DFT results

GaAs (space group F-43m), ordered alloy with Bi on 1 of 8 As sites, neutral Ga8As7Bi cell of symmetry F-43m, in shear on (111) along [11-2], other stresses relaxed by RPBE => Cauchy shear stress at 21% shear strain 3.98 GPa, Cauchy shear stress at 24.5% shear strain 4.22 GPa, Cauchy shear stress at 28% shear strain 4.26 GPa, Cauchy shear stress at 31.5% shear strain 4.14 GPa
strontium difluoride (space group Fm-3m, no. 225), fluorite-type structure, in shear on (111) along [11-2], other stresses relaxed by RPBE => Cauchy shear stress at 21% shear strain 5.50 GPa, Cauchy shear stress at 23.2% shear strain 5.62 GPa